{"formula": "A-lanthanum oxide", "case": "Va_O-Va_O pair, charge -3, spin 3/2, on the O site with 4 La at a mean 2.39 Å and the O site with 4 La at a mean 2.39 Å, about C2h symmetry, nucleus: La with 6 O at 2.37 to 2.84 Å, 3.72 Å from the atom with the most spin, mean of 4 alike", "xc": "DD-PBE0 on HSE06 geometries", "remark": "hardly checked against measurements for such a metal; the ground state is unsure; the orbital term is left out, and may be large; the isotropic part lacks core polarization", "¹³⁹La isotropic hyperfine coupling constant [MHz]": 12.3, "axial component T of the ¹³⁹La A-tensor (A∥ = a_iso + 2T) [MHz]": -3.74}